Simulation summary

amorphous Ge5S71Se24
functional: r2SCAN+rVV10
remark: a learned potential made the glass
constant-volume specific heat (harmonic approximation, 100 K): 0.309 J g⁻¹ K⁻¹
constant-volume specific heat (harmonic approximation, 150 K): 0.389 J g⁻¹ K⁻¹
constant-volume specific heat (harmonic approximation, 200 K): 0.439 J g⁻¹ K⁻¹
constant-volume specific heat (harmonic approximation, 250 K): 0.471 J g⁻¹ K⁻¹
constant-volume specific heat (harmonic approximation, 300 K): 0.492 J g⁻¹ K⁻¹
constant-volume specific heat (harmonic approximation, 400 K): 0.515 J g⁻¹ K⁻¹

amorphous 21.9In2O3–43.8ZnO–20.3Ga2O3–14.1Al2O3 (mol%)
functional: r2SCAN+rVV10
remark: a learned potential made the glass
constant-volume specific heat (harmonic approximation, 500 K): 0.550 J g⁻¹ K⁻¹
constant-volume specific heat (harmonic approximation, 600 K): 0.569 J g⁻¹ K⁻¹

glassy Ga₂₉.₉Sn₈.₄O₆₁.₇
functional: r2SCAN+rVV10
remark: a learned potential made the glass
constant-volume specific heat (harmonic approximation, 100 K): 0.186 J g⁻¹ K⁻¹
constant-volume specific heat (harmonic approximation, 150 K): 0.281 J g⁻¹ K⁻¹
constant-volume specific heat (harmonic approximation, 200 K): 0.356 J g⁻¹ K⁻¹
constant-volume specific heat (harmonic approximation, 250 K): 0.412 J g⁻¹ K⁻¹
constant-volume specific heat (harmonic approximation, 300 K): 0.455 J g⁻¹ K⁻¹
constant-volume specific heat (harmonic approximation, 400 K): 0.510 J g⁻¹ K⁻¹

glassy Nb₁₆Hf₈La₈O₆₈
functional: r2SCAN+rVV10
remark: a learned potential made the glass
constant-volume specific heat (harmonic approximation, 500 K): 0.436 J g⁻¹ K⁻¹
constant-volume specific heat (harmonic approximation, 600 K): 0.450 J g⁻¹ K⁻¹